Q: What does DFT-PBE give for SnGe2O6 (C2) (remark: doubtful: the cell and its end members may not have kept one structure)?
A: The energy of mixing ΔE_mix (reference states: GeO₂ and SnO₂, both in space group R32) is -4.461 meV atom⁻¹.